DFT results

* defect chalcopyrite zinc aluminum selenide: HSEsol calculated energy gap 3.28 eV [experimental value: band gap 3.5 eV (single crystal, 298 K)]
* B3Y (Pbam): PBE calculated energy gap 0.00 eV
* LiMnSbSe4 (I-4): r2SCAN calculated energy gap 1.06 eV
* ordered Mg0.5Zn0.5O (I41/amd): r2SCAN calculated energy gap 2.63 eV [experimental value: Mg0.5Zn0.5O (alloy): band gap 4.5 eV (film)]
* I6MgYb2 (P-31m): HSE06 calculated energy gap 2.91 eV
* CuLaMgTe3 (Cmcm): HSE06 calculated energy gap 1.10 eV
* RbBiF6 (Fm-3m): DD-r2SCANH with spin-orbit coupling calculated energy gap 10.35 eV
* Ba2CrO6Os (P-3m1): r2SCAN+U calculated energy gap 1.10 eV
* Cu2MnTe2 (C2/c): r2SCAN+rVV10 calculated energy gap 0.00 eV
* SSe2Y2 (Pmmm): HSE06 calculated energy gap 2.33 eV
* KCl3 (P2/m): r2SCAN calculated energy gap 2.30 eV
* Mn2O6W (P-31c): PBE calculated energy gap 0.25 eV